We ran r2SCAN+U on SrCuCrF6 (P212121, No. 19) and found that its mass density is 4.32 g/cm3 and its decomposition energy ΔEd (compound minus competing phases) is 84 meV atom⁻¹.

We ran r2SCAN+U on KSr2Ti2OsO9 (P21/m, No. 11) and found that its V/N is 12.0 Å^3/atom.

We ran r2SCAN+rVV10 on GaSnTe (R-3m, No. 166) and found that its V/N is 32.2 Å^3/atom.

We ran HSE06 on pseudowollastonite-type BaGeO3 and found that its energy release (−ΔE) on reactive uptake of CO2 is 1.32 eV per molecule.

We ran r²SCAN on Sr2ZnTl2Sn (P3m1, No. 156) and found that its mass density is 7.26 g/cm3, its E_coh per atom is 2.53 eV per atom and its density of states at the Fermi level is 0.157 per eV per atom.

We ran r²SCAN on Ti7Si (Im-3m, No. 229) and found that its V/N is 16.7 Å^3/atom.

When NiHf2O5 (Cmcm, No. 63) is calculated with r2SCAN+U, the enthalpy of formation is -2.91 eV per atom.

We ran r²SCAN on V3Mn2C2 (I4/mmm) and found that its K0 is 172 GPa.

When a Na2MgSc2Te5(01-13) slab (P3m1, No. 156) is calculated with r2SCAN+rVV10, the γ_surf is 0.55 J m-2.

When WAs2 (C2/m, No. 12) is calculated with r2SCAN+rVV10, the enthalpy of formation is -0.09 eV per atom.

When Mn6Ga6AlSi5 (P4mm, No. 99) is calculated with r²SCAN, the V/N is 12.4 Å^3/atom.

When Sr2YCoO5 (Cc, No. 9) is calculated with r2SCAN+U, the magnetic moment is 0.00 Bohr magnetons per atom.